| crystal | space group | system | theory | remark | result |
|---|---|---|---|---|---|
| alpha-AgGaO2 | - | uniaxial strain ε = -2% along [0001] | r²SCAN | - | energy difference ΔE with respect to the unstrained lattice 6.337 meV per atom; longitudinal stress in uniaxial tension (+) or compression (−) -8.475 GPa |
| Ga3 Ge2 O14 Sb1 Sr3 | P321, trigonal | +3% equibiaxial strain in (0001) | r²SCAN | - | energy difference ΔE with respect to the unstrained lattice 12.15 meV per atom; mean in-plane stress σ∥ (positive = tensile) 4.595 GPa |
| Ni5 Pt1 | P-6m2, hexagonal | +1.5% equibiaxial strain in (0001) | DFT-LDA | doubtful | energy difference ΔE with respect to the unstrained lattice 5.862 meV per atom |
| Cs2RbMg3H9 | R-3m | -2% uniaxial strain along [11-20] | GGA-PBEsol | - | energy difference ΔE with respect to the unstrained lattice 0.957 meV per atom; longitudinal stress in uniaxial tension (+) or compression (−) -0.995 GPa |
| L11 PtCu | - | +1.5% equibiaxial strain in (11-20) | MEAM (force field) | - | energy difference ΔE with respect to the unstrained lattice 4.866 meV per atom; mean in-plane stress σ∥ (positive = tensile) 3.728 GPa |
| Ge1 Sc2 Si1 | Amm2, orthorhombic | strained +2.25% in shear between [010] and [001] | PET-OMAD-S (machine-learned potential) | - | energy difference ΔE with respect to the unstrained lattice 1.529 meV per atom; σ_shear 1.201 GPa |
| B1 In3 N3 P1 | P3m1, trigonal | -2% equibiaxial strain in (11-20) | r²SCAN | - | energy difference ΔE with respect to the unstrained lattice 10.54 meV per atom; mean in-plane stress σ∥ (positive = tensile) -5.750 GPa |
| Cl3 Ge1 Na1 | R3c, rhombohedral | +2.25% equibiaxial strain in (0001) | GGA-PBEsol | - | energy difference ΔE with respect to the unstrained lattice 1.560 meV per atom; mean in-plane stress σ∥ (positive = tensile) 0.401 GPa |
| Au1 In1 Ni1 Sn1 | P3m1, trigonal | (11-20) biaxial strain, ε∥ = +1.5%, ε⊥ = 0 | HSEsol+SOC | doubtful | energy difference ΔE with respect to the unstrained lattice 6.585 meV per atom |
| Al1 In3 P3 Sb1 | Pm, monoclinic | uniaxial strain ε = -1.2% along [100] | r2SCAN+SOC | - | energy difference ΔE with respect to the unstrained lattice 0.705 meV per atom; longitudinal stress in uniaxial tension (+) or compression (−) -0.704 GPa |
| Cd5 Se3 Te2 | Imm2, orthorhombic | -0.8% equibiaxial strain in (010) | GGA-PBEsol | - | energy difference ΔE with respect to the unstrained lattice 0.875 meV per atom; mean in-plane stress σ∥ (positive = tensile) -0.575 GPa |
| Ga2Al2BP5 | R3m | +1% biaxial strain in the (10-10) plane | GGA-PBEsol | - | energy difference ΔE with respect to the unstrained lattice 2.254 meV per atom; mean in-plane stress σ∥ (positive = tensile) 1.927 GPa |